DFT results

1. lonsdaleite Ge (10-11), d_slab = 7.7 Å, hydrogen termination: PBEsol surface energy referenced to the bulk and molecular H2 0.458 J/m^2
2. wurtzite SiGe [P63mc], (10-10) surface, 13.5 Å film, hydrogen-capped: r2SCAN surface energy referenced to the bulk and molecular H2 0.222 J/m^2